Computed values

HfZr2S6 (P-31m); SCAN+rVV10; volume 22.7 Å³/atom
GaAl3N2SbAs (Cm); DFT-PBEsol; volume 17.1 Å³/atom
Pb2FeBiO6 (C2/m); PET-OMat-S (machine-learned potential) (remark: not the ground state); volume 14.1 Å³/atom
MoPd8 (I4/mmm); DFT (r2SCAN); volume 14.9 Å³/atom
YMoN3 (Ama2); DFT-PBEsol; volume 14.3 Å³/atom
Mg2SeTe (I-42d); hybrid DFT (HSE06); volume 29.7 Å³/atom
KSrBi (P63/mmc); MACE-MPA-0 (machine-learned potential); volume 37.4 Å³/atom
Y4Zr3O12 (P-1); DFT (r2SCAN); volume 13.3 Å³/atom
Hg2ZnTe3 (P3m1); DFT-PBEsol; volume 32.3 Å³/atom
Ta2MoS5Se (Cm); rVV10; volume 19.9 Å³/atom
In2CrAlO6 (R3); DFT (r2SCAN); volume 10.6 Å³/atom
CdHg3SeS3 (R3m); Stillinger-Weber (force field); volume 25.8 Å³/atom